amorphous InGaZnO4 of low density (4.75 g/cm³), O atom (bonded to 1 In, 1 Ga and 1 Zn; 3.81 Å from the defect) at an O vacancy (charge 0; the missing O was bonded to 3 In; nearest metals In at 1.9 Å, In at 2.0 Å, In at 3.0 Å, Zn at 3.3 Å and In at 3.6 Å) by DFT-r2SCAN (remark: such values missed their lab check; a learned potential made the glass) → NQCC C_Q for ¹⁷O 4.95 MHz, η (EFG) 0.30
ferroelectric LiTaO₃, substitutional tin on the tantalum site by r²SCAN with HSE06 band edges (remark: this method missed its lab check) → highest thermodynamically stable charge state 3 e, lower end of the stable charge-state range -1 e
GaN [P63mc], wurtzite structure, under a constant hydrostatic pressure of 4 GPa, in tension along [0001], other stresses relaxed, stress and strain counted from the hydrostatic state by DFT-r2SCAN → Ga-N bond length (most elongated bond of this type) under a tensile strain of 0% 1.942 Å, Ga-N bond length (most elongated bond of this type) under a tensile strain of 1% 1.951 Å, Ga-N bond length (most elongated bond of this type) under a tensile strain of 2.5% 1.968 Å, Ga-N bond length (most elongated bond of this type) under a tensile strain of 5% 2.000 Å, Ga-N bond length (most elongated bond of this type) under a tensile strain of 7.5% 2.037 Å, Ga-N bond length (most elongated bond of this type) under a tensile strain of 10% 2.085 Å
elementary step CH₂CO* + * → CH₂C* + O* on Mo(110) by harmonic transition-state theory on RPBE//rev-vdW-DF2 → lg(k_fwd/s⁻¹) at 200 °C 8.0, lg(k_fwd/s⁻¹) at 300 °C 8.9, lg(k_fwd/s⁻¹) at 400 °C 9.6, common logarithm of the rate constant of the back reaction in s⁻¹ per site, at 300 °C and unit coverages -4.9, log10 of the reaction probability per incident gas molecule at 300 °C 0.0